La3BiO3 (10-2) surface [C2/m, monoclinic], terminated by 2 O over O, from the bulk band edges | HSE | CBM depth below vacuum 1.99 eV
BaSn2S5 (010) surface [Pccn, orthorhombic], terminated by half a layer of BaS over S, from the bulk band edges | HSE | CBM depth below vacuum 3.32 eV
K3(CO3)F [R-3c], (11-20) surface, ending in 2 K over O, from the bulk band edges | HSE | CBM depth below vacuum -1.19 eV
tilasite (CaMg(AsO4)F), (11-1) face, terminated by Ca over O, from the bulk band edges | r²SCAN | CBM depth below vacuum 1.32 eV
AuAlSe2 (010) surface [Ibam, orthorhombic], terminated by Se over AuAl, from the bulk band edges | HSE | CBM depth below vacuum 3.21 eV
Ba2BiScO6 (100) surface [Fm-3m, cubic], terminated by BiScO4 over Ba2O2, from the bulk band edges | HSE | CBM depth below vacuum 3.01 eV
Li2AlO(BO3) [P2_1/c, monoclinic], (100) face, terminated by O over Li, from the bulk band edges | r²SCAN | CBM depth below vacuum 1.58 eV
Ag2ZnGeTe4 (001) surface [I-4, tetragonal], terminated by half a layer of AgZn over 2 Te, from the bulk band edges | r²SCAN+rVV10 | CBM depth below vacuum 3.87 eV
Mg2WO5 (010) surface [Cmcm, orthorhombic], terminated by 2 O over 2 Mg, from the bulk band edges | r²SCAN | CBM depth below vacuum 4.54 eV
KTi2H2F11 (001) surface [P-1, triclinic], terminated by F over K, from the bulk band edges | HSE | CBM depth below vacuum 4.24 eV
SnVO(PO4) [P-1], (001) surface, ending in half a plane of SnO over SnO, from the bulk band edges | r²SCAN+U | CBM depth below vacuum 3.47 eV
La4Ge3S12 (10-10) surface [R3c, rhombohedral], terminated by S over Ge, from the bulk band edges | HSE | CBM depth below vacuum 3.57 eV